First-principles data

compound	system	method	remark	vertical level above valence band of β-Ga2O3 (charge +1 to +2) [eV]	ionic relaxation energy in charge state +2 after a vertical transition from charge state +1 [eV]	mass-weighted structural difference between the equilibrium geometries in charge states +2 and +1 [amu^½ Å]
oxygen vacancy near the a-SiO₂/β-Ga₂O₃(2̄01) interface	at a depth of 0.4 Å in amorphous SiO₂ from interface 2, with 2 Ga and 1 Si nearest neighbors	HSE06	one site in one model; this method missed its lab check; includes rebonding	1.31	2.16	10.6